Calculated properties

Task: estimate the DFT-r2SCAN result for LaYO3 (P2_1/m, no. 11).
Answer: shear modulus (Hill average) 39.36 GPa, Young's modulus (Hill average) 107.2 GPa, Poisson's ratio (Hill average) 0.361, longitudinal speed of sound in a polycrystal 5.436 km/s and transverse speed of sound in a polycrystal 2.532 km/s

Task: estimate the DFT-r2SCAN result for SrMg2As2 (C2/m, no. 12).
Answer: shear modulus (Hill average) 40.01 GPa, Young's modulus (Hill average) 95.77 GPa, highest zone-centre vibration of the computed cell 321.1 cm⁻¹, Poisson's ratio (Hill average) 0.197, longitudinal speed of sound in a polycrystal 5.282 km/s and transverse speed of sound in a polycrystal 3.245 km/s

Q: What does PET-MAD-S 1.6 (machine-learned potential) give for SrSnTe2 (R-3m, no. 166)?
A: The shear modulus (Hill average) is 22.82 GPa, the Young's modulus (Hill average) is 56.85 GPa, the elastic constant C11 is 64.66 GPa, the elastic constant C12 is 17.57 GPa, the elastic constant C13 is 28.15 GPa and the elastic constant C33 is 58.58 GPa.

Q: What does vdW-DF3-opt1 give for B3P2N (Cmcm)?
A: The shear modulus (Hill average) is 57.88 GPa, the Young's modulus (Hill average) is 142.6 GPa, the highest zone-centre vibration of the computed cell is 1213 cm⁻¹ and the Poisson's ratio (Hill average) is 0.232.

Q: What does PET-OMat-S (machine-learned potential) give for MgTi2Rh3 (P4/mmm, no. 123)?
A: The shear modulus (Hill average) is 38.95 GPa, the Young's modulus (Hill average) is 107.0 GPa, the elastic constant C11 is 167.9 GPa, the elastic constant C12 is 148.9 GPa, the elastic constant C13 is 112.6 GPa and the elastic constant C33 is 181.2 GPa.

Q: What does optB88-vdW give for Cs2KRbCa4Sb4 (I4mm, no. 107)?
A: The shear modulus (Hill average) is 8.82 GPa, the Young's modulus (Hill average) is 22.97 GPa, the highest zone-centre vibration of the computed cell is 221.8 cm⁻¹, the energy of mixing from CsRbCa2Sb2 and CsKCa2Sb2 in the P4mm structure is 0.183 meV/atom, the Poisson's ratio (Hill average) is 0.302 and the longitudinal speed of sound in a polycrystal is 3.007 km/s.

Q: What does PET-MAD-S 1.6 (machine-learned potential) give for Ca3MgRh4N4 (I-42m, no. 121)?
A: The shear modulus (Hill average) is 56.06 GPa, the Young's modulus (Hill average) is 146.6 GPa, the highest zone-centre vibration of the computed cell is 816.5 cm⁻¹, the energy of mixing from CaRhN and MgRhN in the P42/mmc structure is -0.896 meV/atom, the Poisson's ratio (Hill average) is 0.307 and the longitudinal speed of sound in a polycrystal is 5.979 km/s.

Q: What does MACE-MPA-0 (machine-learned potential) give for Mg2HfPt3 (P4/mmm)?
A: The shear modulus (Hill average) is 40.06 GPa, the Young's modulus (Hill average) is 109.6 GPa, the elastic constant C11 is 161.6 GPa, the elastic constant C12 is 142.6 GPa, the elastic constant C13 is 107.1 GPa and the elastic constant C33 is 204.6 GPa.

Task: estimate the PET-OMat-S (machine-learned potential) result for Ga5PSb4 (R3m, no. 160).
Answer: shear modulus (Hill average) 29.48 GPa, Young's modulus (Hill average) 73.38 GPa, elastic constant C11 90.92 GPa, elastic constant C12 28.76 GPa, elastic constant C13 22.43 GPa and elastic constant C33 101.5 GPa

Q: What does DFT-PBEsol give for ScInW2O8 (P-3m1)?
A: The shear modulus (Hill average) is 17.40 GPa, the Young's modulus (Hill average) is 45.15 GPa, the elastic constant C11 is 90.16 GPa, the elastic constant C12 is 44.26 GPa and the elastic constant C13 is 18.52 GPa.

Task: estimate the PET-OMAD-S (machine-learned potential) result for Cd4Hg4S7Se (P3m1, no. 156).
Answer: shear modulus (Hill average) 14.68 GPa, Young's modulus (Hill average) 40.62 GPa, elastic constant C11 79.51 GPa, elastic constant C12 52.18 GPa, elastic constant C13 42.09 GPa and elastic constant C33 91.27 GPa

Q: What does PET-OMat-S (machine-learned potential) give for C2GeSi7 (Imm2, no. 44)?
A: The shear modulus (Hill average) is 69.44 GPa, the Young's modulus (Hill average) is 172.1 GPa, the Poisson's ratio (Hill average) is 0.239, the Vickers hardness (empirical estimate) is 10.49 GPa, the longitudinal speed of sound in a polycrystal is 8.236 km/s and the transverse speed of sound in a polycrystal is 4.823 km/s.